compound, case, theory, "core-level Si 2p3/2 binding energy (from the vacuum level, calibrated to one measured line) [eV]", core-level Si 2p3/2 binding-energy shift (relative to the substrate's own line) [eV]
"Si(100)-(2×1):H,OH with one of each on every dimer and all OH along the same edge of the row", surface Si atom (bonded to H and 3 Si; 1.5 Å below the surface's top heavy atom; one of 4 alike), PBEsol ΔSCF on r2SCAN+rVV10 geometries, 103.86, 0.15